Q: What does r2SCAN+rVV10 give for ScZrRuIr (F-43m, #216)?
A: The electronic density of states near the Fermi level (within about 0.2 eV) is 0.227 states/eV per atom.

Q: What does HSE give for MoCu (Pmmn, #59) (in the TaCu lattice)?
A: The electronic density of states near the Fermi level (within about 0.2 eV) is 0.566 states/eV per atom and the mean Fermi speed is 4.759 10⁵ m/s.

Task: estimate the HSE12s result for Zr3Ir2NiZnAl2 (Amm2, #38).
Answer: electronic density of states near the Fermi level (within about 0.2 eV) 0.463 states/eV per atom

Task: estimate the r2SCAN+rVV10 result for TiNbVW (F-43m, #216) ((001)-plane biaxial strain: +0.75%).
Answer: electronic density of states near the Fermi level (within about 0.2 eV) 1.601 states/eV per atom, mean Fermi speed 3.859 10⁵ m/s, elastic strain energy 1.369 meV atom⁻¹ and ⟨σ_∥⟩ (tension positive) 1.886 GPa